Computed values

the product complex of the gas-phase protolysis NbH3Cl2 + H2 → NbH4Cl + HCl, singlet by ωB97X-D3(BJ) => interatomic distance R(Nb-Cl) for the bond cleaved during the reaction 2.61 Å, bond order (Mayer) of the Nb–Cl bond broken on going from reactants to products 0.39, length of the H-H bond cleaved in the reaction 2.62 Å, Mayer bond order of the hydrogen–hydrogen bond that breaks during the reaction 0.00, Nb–H distance (bond formed in the reaction) 1.75 Å, Mayer bond order of the Nb–H bond formed in the reaction 0.97